{"formula": "orthorhombic SiTe", "sg": "Cmc21, no. 36", "case": "(010) slab", "xc": "r2SCAN+D4", "γ_surf [J m⁻²]": 0.13}